Calculated properties

compound, space group, case, method, remark, result
a-Al2O3 with a surface OH coverage of 7.2 per nm², -, "reaction O-H* + Si3H8 → O-SiH(SiH3)2* + H2, 1.11 nm² cell, gas at 10 Pa", transition-state theory on ωB97M-V//r2SCAN+rVV10, r2SCAN+rVV10 missed its lab check on sticking probabilities; a higher saddle may lie on the way; one patch of a glass that a learned potential made; other bonds change too; the slab has a lower form, log10 of the reverse rate constant in s⁻¹ (250 °C) -0.6; log10 of the reaction probability per collision (250 °C) -8.7
GeSi3, "P-4m2, No. 115", "palladium atom occupying a silicon lattice site (Pd(Si)), an ordered alloy, on the 1c site with 4 Si neighbours at a mean 2.36 Å", HSE, -, "distance from the Pd atom to its nearest neighbour, Si (charge +1) 2.36 Å; displacement of the Pd atom from the lattice site (charge +1) 0.08 Å; distance from the Pd atom to its nearest neighbour, Si (charge 0) 2.32 Å; displacement of the Pd atom from the lattice site (charge 0) 0.26 Å; distance from the Pd atom to its nearest neighbour, Si (charge -1) 2.32 Å; displacement of the Pd atom from the lattice site (charge -1) 0.20 Å"
amorphous In-Ga-Zn oxide (In:Ga:Zn = 1:3:2), -, "Ga atom (neighbours O at 1.84, 1.84 and 1.87 Å; nearest metal Zn at 2.79 Å; 1.93 Å from the defect) with the most spin in its sphere at an O vacancy holding one H (charge 0; as H on metal; the missing O was bonded to 2 Ga and 1 Zn; nearest metals Zn at 1.4 Å, Ga at 1.9 Å, Ga at 2.3 Å, Zn at 3.1 Å and Zn at 3.7 Å)", LAK on r2SCAN geometries, not checked against measurements; a learned potential made the glass; the isotropic part lacks core polarization; this form is never the stable one in HSE06, isotropic ⁶⁹Ga hyperfine coupling 1393 MHz; principal ⁶⁹Ga hyperfine value (smallest in size) 1318 MHz; principal ⁶⁹Ga hyperfine value (middle in size) 1320 MHz; principal ⁶⁹Ga hyperfine value (largest in size) 1540 MHz
gaseous CuCl(PH3), -, name: chloro(phosphine)copper, binary-encounter-Bethe (BEB) theory on Hartree-Fock orbitals with an ωB97M-V threshold, not checked against measurements; Hartree-Fock's electronic state may differ from DFT's, total electron-impact ionization cross section at 10 eV 0.180 Å²; total electron-impact ionization cross section at 12 eV 0.860 Å²; total electron-impact ionization cross section at 15 eV 2.02 Å²; total electron-impact ionization cross section at 20 eV 4.11 Å²; total electron-impact ionization cross section at 30 eV 7.07 Å²; total electron-impact ionization cross section at 50 eV 9.70 Å²
"HfO2:Ca (Pca2₁, 6.25% cation-site substitution, 3.12% of O sites vacant for charge balance)", -, "(111) film at -2% biaxial strain, one quasi-random Hf30Ca2O62 cell, single domain, axis 1 the long one and 3 along the polarization as counted from fluorite", r2SCAN+rVV10, -, clamped-ion piezoelectric constant e33 0.54 C/m²; internal-strain part of the piezoelectric constant e33 -2.14 C/m²; clamped-ion elastic constant C33 455 GPa
kingstonite (Rh3S4), -, "r2SCAN structure, axes c < a < b", HSE06 + Boltzmann transport with a constant mean free path, the same calculation in r2SCAN missed its lab check; the mean Hall coefficient's sign depends on the scattering that is assumed, ordinary weak-field Hall coefficient at 295 K (negative if electron-like) (averaged over directions) 3.03 ×10⁻¹⁰ m³/C
gas-phase ligand exchange Ir(MeCp)(chd) + AlH3 → IrH(chd) + AlH2(MeCp), -, "chd: 1,3-cyclohexadiene", transition-state theory with Eckart tunneling on ωB97M-V//ωB97X-D3(BJ), "not checked against measurements; in ωB97M-V at 300 °C it's limited by the products' separation, so only an upper bound", "log10 of the rate constant in cm³ molecule⁻¹ s⁻¹ (100 °C, high-pressure limit) -29.4; log10 of the rate constant in cm³ molecule⁻¹ s⁻¹ (200 °C, high-pressure limit) -24.6; log10 of the rate constant in cm³ molecule⁻¹ s⁻¹ (300 °C, high-pressure limit) -21.4; log10 of the rate constant in cm³ molecule⁻¹ s⁻¹ (400 °C, high-pressure limit) -19.1"
Ga-Zn-O in the amorphous phase (Ga:Zn at. ratio 1:5), -, "O atom (bonded to 2 Ga and 2 Zn; 3.08 Å from the defect) at an O vacancy holding one H (charge +1; as H on metal; the missing O was bonded to 1 Ga and 3 Zn; nearest metals Zn at 1.5 Å, Zn at 2.1 Å, Zn at 2.1 Å, Ga at 2.4 Å and Zn at 3.4 Å)", r²SCAN, "such values missed their lab check; a learned potential made the glass; the sign means little, as η is near 1", quadrupole coupling C_Q of ¹⁷O -2.57 MHz; field-gradient asymmetry η 0.95
the gas-phase dissociative ionization e⁻ + Nb(NtBu)Cl3 → NbCl3⁺ + NtBu + 2 e⁻, -, -, PBE0-D3(BJ)//ωB97X-D3(BJ), not checked against measurements, thermochemical threshold energy at 0 K 13.50 eV
the second transition state in the aqueous cleavage of the Si-O bond of Si(OH)3-OSi(OH)F2 (a cluster model of SiO2) by OH⁻, -, "3 further explicit waters, etchant at 1 mol/L, associative path; at this point: Si-O breaks", B3LYP-D4/C-PCM, -, Si-O distance (bond to the leaving group) 2.258 Å; magnitude of the imaginary frequency 174 cm-1
β-trisilicon tetranitride, -, "antimony atom occupying a silicon lattice site (Sb(Si)), charge 0, spin 1/2, about Cs symmetry", r2SCAN on HSE06 geometries, this charge is never the stable one, net spin on all the N atoms 0.61 electrons; net spin on all the Sb atoms 0.32 electrons; net spin on all the Si atoms 0.06 electrons
wurtzite GaN doped with 16.7% La on the cation sites, -, "stress-free, one quasi-random Ga40La8N48 cell, single domain", r²SCAN, the same calculation in r2SCAN+rVV10 missed its lab check, "piezoelectric constant d33 4.8 pm/V; piezoelectric constant d31 -2.5 pm/V; piezoelectric constant d15 -6.5 pm/V; piezoelectric constant d33,f of a clamped film (along c) 2.98 pm/V"